First-principles data

* beta-CoAl(110) slab, t$_{film}$ = 18.1 Å: MACE-MPA-0 (machine-learned potential) E$_{surf}$ 2.10 J/m2
* AuInSe$_{2}$ in R3m, #160: PBE+D3(BJ) cell parameter a 4.331 angstrom, lattice parameter c 20.49 angstrom, ρ$_{calc}$ 7.029 g/cm³, average distance from each atom to its closest neighbor 2.581 angstrom, average spacing between neighboring layers 6.831 angstrom
* hexagonal close-packed Pd(10$\bar{1}$0) slab, t$_{film}$ = 9.4 Å: DFT-PBE (remark: doubtful: the cells may differ in a second way, such as a distortion that only some of them made, so their differences needn't come from the stated change) DOS within ~0.2 eV of E$_{F}$ 1.726 states/eV per atom
* ZrTiO$_{2}$ in P321, #150: MACE-MPA-0 (machine-learned potential) cell volume per atom 11.8 A^3/atom
* ScInN$_{2}$(11$\bar{2}$0) slab in R$\bar{3}$m, #166, t$_{film}$ = 9.9 Å: PET-OMat-S (machine-learned potential) E$_{surf}$ 1.86 J/m2
* In$_{2}$AuSb$_{3}$ in Imm2, #44: r2SCAN+rVV10 cell volume per atom 32.5 A^3/atom
* TaSbO5 in C2/m, neutral Ta vacancy, 28-atom cell: DFT (LDA) (remark: doubtful: the moment doesn't fit the electron count, so bands are partly filled on this k-mesh) total spin moment per cell 4.778 Bohr magnetons, max. atomic spin moment m$_{s}$ 0.861 Bohr magnetons
* NiS(001) slab in Fm$\bar{3}$m, #225, t$_{film}$ = 14.0 Å: DFT-PBE WF 5.18 eV
* HfTa$_{2}$C$_{3}$ in P$\bar{3}$m1, #164, v$_{\mathrm{Ta}}^{×}$, supercell size: 24 atoms: DFT-PBE DOS within ~0.4 eV of E$_{F}$ 0.252 states/eV per atom
* Hf$_{4}$ZrN$_{5}$ in I4/m, #87, Cl$_{\mathrm{N}}$ (next to 5 Hf and 1 Zr), x_Cl = 20%: DFT-r2SCAN DOS within ~0.4 eV of E$_{F}$ 0.307 states/eV per atom
* MnSbSe$_{2}$I in C2/m, #12: DFT-HSE06 calculated band-gap energy 1.49 eV
* Sb₂SSeTe in R3m, nanosheet, layer number N = 1: DFT-HSE06 (remark: doubtful) CBM depth below vacuum 4.88 eV
* α-Ga2O3 in R-3c, (0001) surface, 9.1 Å film: revPBE CBM depth below vacuum 3.99 eV; vs expt.: Ga2O3 (C2/m): electron affinity 4 eV
* Ge2Si3 in Cm, neutral Li interstitial, 30-atom cell, Si-rich: DFT-PBEsol formation energy E$_{f}$ 0.17 eV
* BiSbTe$_{3}$, v$_{\mathrm{Sb}}^{×}$ in a sheet, supercell size: 20 atoms: DFT-PBE calculated largest eigenvalue gap in the neighborhood of the Fermi level 0.565 eV, calculated gap between the highest occupied and lowest unoccupied levels 0.000 eV
* YGa$_{2}$(11$\bar{2}$0) slab in P6/mmm, #191, t$_{film}$ = 10.6 Å: optB88-vdW WF 4.22 eV